Computed values

When a C atom (bonded to O and Cr; one of 5 alike) of intact adsorbed Cr(CO)6 on clean NiSi(010) surface (indexed in Pnma with b as the shortest axis) (coverage 0.89 per nm²) is calculated with PBEsol ΔSCF on r2SCAN+rVV10 geometries (remark: not checked against measurements; the thin slab distorts; the surface is metastable, as it has a lower form; at best metastable, as a reacted form is lower; a charge-transfer final state, so the main line may lie higher), the C 1s CLS with the bare substrate's work function added, vs. gaseous Cr(CO)6 (C site bonded to O and Cr) is -2.73 eV.
When the aqueous conversion of [La(SO4)(OH)(H2O)6] (dodecahedral, singlet, ligand bound by 1 sulfuryl O) to [La(SO4)(OH)(H2O)3] (trigonal prismatic, singlet, ligand bound by 2 sulfuryl O) (balanced by liquid water; ligand, in any protonation state: sulfate) is calculated with ωB97M-V/SMD//B3LYP-D4 with 12 explicit outer waters and a learned potential's vibrations (remark: not checked against measurements; unsure by about 10 kJ/mol), the standard Gibbs free energy change at 25 °C is 60.0 kJ/mol.
When an O atom (bonded to 2 In, 1 Ga and 1 Zn; to 2 In and 1 Ga without the defect; 2.47 Å from the defect) at interstitial H (charge -1; as a hydroxyl; nearest metals Ga at 2.4 Å, Zn at 2.4 Å, In at 2.5 Å, In at 2.8 Å and Ga at 3.3 Å) in amorphous InGaZnO4 (cooled at 3 K/ps) is calculated with HSE06 on r2SCAN geometries (remark: such values missed their lab check; a learned potential made the glass; it may ionize in a larger cell; metals trap two of the electrons, and in HSE06 such forms are almost never as stable as charge +1; includes a lasting rearrangement of the glass), the nuclear quadrupole coupling constant C_Q of ¹⁷O is 1.73 MHz.
We ran HSE06 on r2SCAN geometries on an O atom (bonded to 3 In and 1 Zn; 3.76 Å from the defect) (the lower in coupling of 2 such) at interstitial H (charge -1; as a hydroxyl; nearest metals Zn at 2.3 Å, Zn at 2.4 Å, Ga at 2.7 Å, Zn at 2.9 Å and Ga at 3.0 Å) in a-InGaZnO (In:Ga:Zn = 2:1:3) (remark: such values missed their lab check; a learned potential made the glass; it may ionize in a larger cell; metals trap two of the electrons, and in HSE06 such forms are almost never as stable as charge +1) and found that its nuclear quadrupole coupling constant C_Q of ¹⁷O is 2.47 MHz.
When Si3H8(a) → SiH3SiHSiH3(a) + H(a) on Si-terminated NiSi2(111) predosed to a coverage of 15.6 Ni atoms/nm² (1.15 nm² cell) is calculated with rev-vdW-DF2 (remark: the barrier may be far too high, as the path may not begin at the reactant's lowest pose), the breaking Si-H bond distance at the TS is 2.57 Å, the modulus of the imaginary harmonic frequency of the transition structure on a rigid slab is 223 cm-1, the transition-state net Bader charge of the adsorbate is -0.03 e and the ZPVE correction to the forward barrier height is -0.01 eV.
When an In atom (bonded to 6 O; 3.97 Å from the defect) at an O vacancy with one H 2.4 Å away (charge -1; as H on metal; the missing O was bonded to 1 In, 1 Ga and 2 Zn; the metals nearest to the vacant site are Zn at 1.5 Å, Zn at 1.6 Å, In at 2.0 Å, Ga at 3.0 Å and Ga at 3.6 Å) in a-InGaZnO (In:Ga:Zn = 1:1:2) is calculated with HSE06 on r2SCAN geometries (remark: such values missed their lab check, which had only other elements; a learned potential made the glass; it may ionize in a larger cell; metals trap two of the electrons, and in HSE06 such forms are almost never as stable as charge +1; includes a lasting rearrangement of the glass), the ¹¹⁵In quadrupolar coupling constant C_Q is -265 MHz.
We ran rev-vdW-DF2 on r2SCAN+rVV10 geometries on the reaction W-O + NH3 → W-NH2 + H-O of one molecule with one W-O bond in amorphous WO3 (mean over 3 typical bonds) (remark: the same calculation in r2SCAN+rVV10 missed its lab check on reaction energies; a learned potential made the glass; its cells are open ones, with large voids; the search is unsure in glasses with a metal; at some sites the attacked bond doesn't fully break) and found that its E(product) − E(empty glass) − E(free molecule) is -0.04 eV.
We ran RPBE//rev-vdW-DF2 on the reaction Si(CH3)3(OCH(CH2N(CH3)2)(CH3))* → Si(CH3)2(OCH(CH2N(CH3)2)(CH3))* + CH3* on Ni(111) (remark: not checked against measurements) and found that its reaction energy E_rxn, non-interacting separate adsorbates is 0.31 eV.